Calculated properties

compound & symmetry & functional & shear modulus [GPa] & Young's modulus [GPa] \\
\hline
ordered Ta$_{1.5}$Nb$_{1.5}$Sb & P4mm, #99 & DFT-r2SCAN & 37 & 93 \\
Cd5I8 & P2/m & r2SCAN+rVV10 & 7 & 18 \\
Zr$_{2}$CsAs$_{3}$ & P-3m1, #164 & DFT-r2SCAN & 36 & 89 \\
WCrO$_{6}$ & P2$_{1}$/c, #14 & r2SCAN+rVV10 & 21 & 53 \\
Li2Sc3Zr5N9 & P2/m & DFT-r2SCAN & 157 & 375 \\
HfVSi & Pnma & DFT-PBEsol & 101 & 255 \\
Mg$_{2}$BiYO$_{6}$ & R3, #146 & DFT-r2SCAN & 74 & 186 \\
Ti$_{4}$Hf$_{2}$LiC$_{3}$S$_{6}$ & C2/m, #12 & DFT-r2SCAN & 42 & 104 \\
ordered Zr$_{0.8}$Ti$_{0.2}$N & I4/m, #87 & DFT-r2SCAN & 159 & 396 \\
Sn$_{2}$NaI$_{4}$Br & Cmcm, #63 & DFT-r2SCAN & 5 & 14 \\
ZrMgLu$_{2}$S$_{6}$ & C2/m, #12 & DFT-r2SCAN & 33 & 81 \\
Ba16V7MoF48 & P-1 & r2SCAN+U & 17 & 44 \\
AgAu2Sc2InO6 & C2/m & DFT-r2SCAN & 39 & 108 \\
Fe$_{8}$LaCa$_{3}$As$_{8}$ & P4/mmm, #123 & DFT-r2SCAN & 26 & 69 \\
Cr2(TeO3)3 & P-3c1 & DFT-r2SCAN & 17 & 41 \\
copper(I) arsenide (Cu$_{3}$As) & P6$_{3}$/mmc, #194 & DFT-r2SCAN & 29 & 81 \\